{"compound": "FeCu2Pt", "space_group": "P4/mmm", "method": "r2SCAN+rVV10", "density of states within about 0.4 eV of the Fermi energy [states/eV per atom]": 0.561, "spin polarization near EF [%]": -63.80, "maximum atom-resolved spin moment [μB]": 3.252}
{"compound": "chromium ditelluride (CrTe2)", "space_group": "Pa-3, No. 205", "method": "WC", "density of states within about 0.4 eV of the Fermi energy [states/eV per atom]": 0.699, "spin polarization near EF [%]": 5.01, "maximum atom-resolved spin moment [μB]": 2.897}
{"compound": "AlB2-type calcium disilicide", "method": "r2SCAN+SOC", "density of states within about 0.4 eV of the Fermi energy [states/eV per atom]": 0.468}
{"compound": "VNbMoP3", "space_group": "R3, No. 146", "method": "OFR2", "density of states within about 0.4 eV of the Fermi energy [states/eV per atom]": 0.476}
{"compound": "indium metal (In)", "space_group": "R-3m, No. 166", "method": "HSE12s", "density of states within about 0.4 eV of the Fermi energy [states/eV per atom]": 0.345}
{"compound": "Hf8Rh2AgAu", "space_group": "I4/mmm", "system": "-3% biaxial strain in the (110) plane", "method": "hybrid DFT (HSE06)", "density of states within about 0.4 eV of the Fermi energy [states/eV per atom]": 0.434, "E(ε) − E(0) [meV atom⁻¹]": 24.94, "mean in-plane stress σ∥ (positive = tensile) [GPa]": -6.871}
{"compound": "L10 IrMn", "space_group": "P4/mmm, No. 123", "system": "+0.75% uniaxial deformation along [001]", "method": "vdW-DF-C09", "density of states within about 0.4 eV of the Fermi energy [states/eV per atom]": 1.096, "maximum atom-resolved spin moment [μB]": 2.534}
{"compound": "vanadium digermanide (VGe2)", "space_group": "P6_222, No. 180", "method": "r2SCAN+rVV10", "density of states within about 0.4 eV of the Fermi energy [states/eV per atom]": 0.494}
{"compound": "Ti2ZnN", "space_group": "Cmcm, No. 63", "method": "WC", "density of states within about 0.4 eV of the Fermi energy [states/eV per atom]": 0.546}
{"compound": "Mg2CdSc6Ga3", "space_group": "Cmmm, No. 65", "method": "DFT (LDA)", "density of states within about 0.4 eV of the Fermi energy [states/eV per atom]": 0.764}
{"compound": "TaNbCo4Al6", "space_group": "I4/mmm", "method": "optB86b-vdW", "density of states within about 0.4 eV of the Fermi energy [states/eV per atom]": 0.532}
{"compound": "Ti3W2Si2C7", "space_group": "R3m, No. 160", "method": "DFT-PBEsol", "density of states within about 0.4 eV of the Fermi energy [states/eV per atom]": 0.276}
{"compound": "Y6Zn3AlGa2", "space_group": "Immm, No. 71", "method": "DFT (r2SCAN)", "density of states within about 0.4 eV of the Fermi energy [states/eV per atom]": 0.561, "largest normal-mode wavenumber at the simulation cell's Brillouin-zone center [cm^-1]": 256.5, "energy relative to the composition-weighted average of Y2ZnAl and Y2ZnGa in their Fm-3m forms [meV atom⁻¹]": -1.293}
{"compound": "Si3C", "space_group": "P3m1, No. 156", "system": "at a pressure of 12 GPa", "method": "GFN1-xTB (tight binding)", "density of states within about 0.4 eV of the Fermi energy [states/eV per atom]": 0.410}
{"compound": "Ta4C2Se2TeS", "space_group": "Cm, No. 8", "method": "r2SCAN+rVV10", "density of states within about 0.4 eV of the Fermi energy [states/eV per atom]": 0.205, "energy relative to the composition-weighted average of Ta2CSeTe and Ta2CSeS in their P3m1 forms [meV atom⁻¹]": 0.114}
{"compound": "Ba3AlO5", "space_group": "I4/mcm, No. 140", "method": "DFT-PBEsol", "density of states within about 0.4 eV of the Fermi energy [states/eV per atom]": 0.792, "VRH shear modulus G [GPa]": 37.97, "polycrystalline Young's modulus (Hill) [GPa]": 98.05, "elastic tensor component C11 [GPa]": 117.7, "elastic tensor component C12 [GPa]": 45.81, "elastic tensor component C13 [GPa]": 60.61}